Formula & Symmetry & System & Functional & Remark & Result \\
\hline
Mg4S2SeTe & Cm & - & LDA & doubtful & effective mass of electrons 0.29 mₑ \\
HfAl2Si & I4/mmm & - & SevenNet-l3i5 (machine-learned potential) & without LO-TO splitting & highest Γ-point phonon frequency 338 1/cm \\
Y$_{2}$AgGe & Amm2 & - & HSE06 & without LO-TO splitting & highest Γ-point phonon frequency 180 1/cm \\
AgCu$_{2}$In & Ama2 & - & PET-MAD-S 1.6 (machine-learned potential) & - & G$_{Hill}$ 31.74 GPa; aggregate Young's modulus Y (VRH) 86.08 GPa; Poisson's ratio (Voigt–Reuss–Hill average) 0.356; longitudinal wave velocity of the polycrystalline aggregate 3.878 km s⁻¹; transverse acoustic velocity v$_{T}$ in polycrystalline form 1.834 km s⁻¹; θ$_{D}$ from the mean sound velocity 247.0 K \\
BaInSi$_{2}$Ge & Imm2 & - & HSE06 & - & cell volume per atom 24.4 Å^3/atom \\
ZrMoGe4 & Cmmm & on the lattice of WMoGe4 & PBEsol & - & bulk resistivity at room temperature 15.5 μΩ cm \\
Ba$_{2}$Bi$_{2}$O$_{2}$Se$_{3}$ & C2/m & - & optB88-vdW & doubtful & effective mass of electrons 0.37 mₑ \\
Ge$_{3}$S$_{5}$Se & Cm & under biaxial strain of +2% in the (001) plane & rVV10 & - & cell volume per atom 21.4 Å^3/atom \\
VAgGa$_{2}$ & P4/mmm & - & HISS+SOC & - & computed band gap 0.00 eV \\
CoCu$_{2}$ & P$\bar{6}$2m & - & mTASK & - & electronic density of states near the Fermi level (within about 0.2 eV) 1.171 states/eV per atom; spin polarization ratio near the Fermi energy -76.30 %; largest local spin magnetic moment μ$_{spin}$ 1.992 μB \\
ordered Hg$_{0.8}$Mg$_{0.2}$S & R3m & - & PBEsol & - & G$_{Hill}$ 15.94 GPa; aggregate Young's modulus Y (VRH) 43.90 GPa; C11 87.69 GPa; C12 49.67 GPa; C13 42.64 GPa; C33 89.68 GPa \\
CsAcSeTe & R3m & -1.6% uniaxial strain along [0001] & HSE06 & - & average lateral strain 0.410 % \\